Computed values

compound & symmetry & theory & lowest optical phonon frequency at Γ (imaginary shown as negative) [cm-1] \\
\hline
Au₂BrI & P4₂cm, no. 101 & rVV10 & 20.77 \\
manganese vanadium sulfide (Mn₂VS₄) & C2/m, no. 12 & SevenNet-l3i5 (machine-learned potential) & 100.0 \\